compound	symmetry	case	theory	result
WAs	Pnma	+1% biaxial strain in the (001) plane	r2SCAN	largest W–ligand distance in the first coordination shell 2.802 Å; relative change in the (001) interplanar spacing -0.824 %
WMoRuCu	Pmm2	at 2.5 GPa	r2SCAN	largest W–ligand distance in the first coordination shell 2.750 Å; relative volume change -0.893 %
WMg3N4	C2/m	+0.5% biaxial strain in the (001) plane	HSE06	largest W–ligand distance in the first coordination shell 1.888 Å; relative change in the (001) interplanar spacing -0.452 %
MoW5Nb	Fmm2	+1% biaxial strain in the (010) plane	r2SCAN	largest W–ligand distance in the first coordination shell 3.247 Å; relative change in the (010) interplanar spacing -0.809 %
Ni2WSi3	Pmc2_1	-0.75% biaxial strain in the (100) plane	r2SCAN	largest W–ligand distance in the first coordination shell 2.838 Å; relative change in the (100) interplanar spacing 0.646 %
W5Te8	C2/m	+1.5% uniaxial strain along [001]	r2SCAN	largest W–ligand distance in the first coordination shell 3.023 Å; average transverse strain -0.321 %
InWO4	Cmmm	+2% uniaxial strain along [010]	r2SCAN	largest W–ligand distance in the first coordination shell 2.041 Å; average transverse strain -0.406 %
WCrN2	Pmm2	+1.6% biaxial strain in the (001) plane	r2SCAN	largest W–ligand distance in the first coordination shell 2.162 Å; relative change in the (001) interplanar spacing -0.950 %
W2S3	P2_1/m	+0.5% biaxial strain in the (001) plane	r2SCAN	largest W–ligand distance in the first coordination shell 2.823 Å; relative change in the (001) interplanar spacing -0.328 %
TaW3B4	Amm2	+2% biaxial strain in the (100) plane	r2SCAN	largest W–ligand distance in the first coordination shell 2.582 Å; relative change in the (100) interplanar spacing -1.404 %
Nb2MoWPt2Al10	Fmm2	at 5 GPa	r2SCAN	largest W–ligand distance in the first coordination shell 2.901 Å; relative volume change -2.882 %
PtRu2W	Amm2	-3% biaxial strain in the (001) plane	r2SCAN	largest W–ligand distance in the first coordination shell 2.966 Å; relative change in the (001) interplanar spacing 3.056 %
W5Cr2	C2/m	+2.4% biaxial strain in the (010) plane	r2SCAN	largest W–ligand distance in the first coordination shell 3.219 Å; relative change in the (010) interplanar spacing -1.636 %
W3VO8	Immm	-1.2% uniaxial strain along [001]	r2SCAN	largest W–ligand distance in the first coordination shell 2.082 Å; average transverse strain 0.271 %
Au3W	Pmmn	+1.5% uniaxial strain along [010]	r2SCAN	largest W–ligand distance in the first coordination shell 3.053 Å; average transverse strain -0.544 %
W3Ti2Ta3	Immm	-	r2SCAN	largest W–ligand distance in the first coordination shell 2.811 Å
Mo4WNb2	Fmm2	at 2 GPa	r2SCAN	largest W–ligand distance in the first coordination shell 3.227 Å; relative volume change -0.783 %
Ru3Mo2W3	Pm	at 5 GPa	r2SCAN	largest W–ligand distance in the first coordination shell 3.398 Å; relative volume change -1.607 %
NiRuMoW	Pmm2	-	r2SCAN	largest W–ligand distance in the first coordination shell 2.754 Å
MoW3Te8	Imm2	+2% biaxial strain in the (010) plane	r2SCAN+rVV10	largest W–ligand distance in the first coordination shell 2.740 Å; relative change in the (010) interplanar spacing -0.988 %
wolframite-type WMgO4	-	-1% uniaxial strain along [010]	HSE06	largest W–ligand distance in the first coordination shell 2.119 Å; average transverse strain 0.289 %
ordered Mo0.5W0.5Ge2	Cmmm	at 4 GPa	r2SCAN	largest W–ligand distance in the first coordination shell 2.747 Å; relative volume change -2.057 %
VWTa2S8	Imm2	at 1 GPa	r2SCAN+D3(BJ)	largest W–ligand distance in the first coordination shell 2.409 Å; relative volume change -2.008 %
MnP-type WP	Pnma	+0.75% uniaxial strain along [010]	r2SCAN	largest W–ligand distance in the first coordination shell 2.556 Å; average transverse strain -0.159 %